{"formula": "double perovskite Ba2MgWO6", "sg": "Fm-3m", "xc": "r²SCAN", "shear modulus (Hill average) [GPa]": 82.72, "Young's modulus (Hill average) [GPa]": 206.5, "Poisson's ratio (Hill average)": 0.248, "longitudinal speed of sound in a polycrystal [km/s]": 5.860, "transverse speed of sound in a polycrystal [km/s]": 3.391}